Calculated properties

Q: What does PBEsol on HSE06 geometries give for the B-Sc pair (B(Mg)–Sc(Mg)) in MgO (charge -1, spin 1/2, about Cs symmetry, nucleus: Mg with 6 O at 2.01 to 2.40 Å and 1 B at 2.33 Å, 2.33 Å from the atom with the most spin, mean of 2 alike)?
A: The ²⁵Mg quadrupolar coupling constant CQ is -2.54 MHz and the integrated spin magnetization in the atom's Voronoi volume is 0.019 electrons.